crystal; case; method; remark; result
aqueous-phase rupture of the Mo–O linkage in MoO2(OH)-OMoO2OH, a cluster mimicking MoO3, by a pair of HF molecules; with 3 extra explicit solvent waters and 1 molar etchant (already assembled), an alternative to the lowest-lying pathway found, new ligand first attaches to the metal center; LC-ωPBE-D3(BJ)/SMD//B3LYP-D4; "this method missed its lab check; the metal has fewer neighbors than in many solids, so may react far more easily than its film; the metal may hold too few waters; ωB97M-V's barriers on metals are below measured ones; forms with a further bridge, which can be much lower, were left out"; Δ‡G at 25 °C (greatest increase from the reactants or any preceding local minimum) 23.8 kJ/mol
Ti-N bond-breaking reaction in wet etching of an oxidized titanium nitride surface (modeled as the cluster TiF3-NHTi(OH)3) by aqueous HF; 3 additional explicit waters, etchant concentration 1 mol/L, via initial coordination of the entering group to the metal; PBE0-D3(BJ)/SMD//B3LYP-D4; "this method missed its lab check; the metal has fewer neighbors than in many solids, so may react far more easily than its film; the metal may hold too few waters; ωB97M-V's barriers on metals are below measured ones; forms with a further bridge, which can be much lower, were left out"; "Δ‡G at 25 °C (greatest increase from the reactants or any preceding local minimum) 38.3 kJ/mol; log10 of the per-bond transition state theory rate in s⁻¹ at 25 °C in 1 M etchant 6.1"